A surface Hf atom (bonded to 6 O, and to N of the adsorbate; 1.5 Å below the adsorbate-free surface's top heavy atom) beside the adsorbed product of the step O-H* + O-Zr(C5H5)(NMe2)2* → (O)2Zr(C5H5)(NMe2)* + HNMe2 (earlier: ZrCp(NMe2)3 binds at O-H and loses NMe2 as HNMe2) on surface-hydroxylated m-HfO2(-111) (2.3 OH_t and 2.3 OH_br per nm²) (coverage 0.76 per nm²) was studied in r²SCAN+rVV10 (remark: the product may have lower forms), where its d_min(Hf–O) equals 2.10 Å, its maximum Hf–O bond length equals 2.19 Å and its length of the Hf-N bond to the adsorbed species equals 2.32 Å.